Compound	Space group	System	Method	Remark	⁹¹Zr nuclear quadrupole coupling constant (NQCC) [MHz]
monoclinic ZrO<sub>2</sub>	P2<sub>1</sub>/c	Al<sub>Zr</sub>–v<sub>O</sub> complex, charge 0, spin 1/2, on the O site with 3 Zr at a mean 2.09 Å, about C1 symmetry, nucleus: Zr with 7 O at 2.07 to 2.29 Å, 3.4 Å from the atom with the most spin	PBEsol on HSE06 geometries	not checked against measurements	-26.3